DFT results

According to r2SCAN+rVV10, a C atom (bonded to 3 C, and to Rh of the surface) of intact adsorbed Pt(MeCp)Me3 on Rh(111) (clean surface) (adsorption density 1.01 nm⁻²) (remark: partly dissociated, with a bond stretched by over 18%) has a shortest bond length C-C of 1.50 Å, a longest bond length C-C of 1.52 Å, a bond length C-Rh (to the surface) of 2.12 Å and a height above the adsorbate-free surface's top heavy atom of 2.2 Å.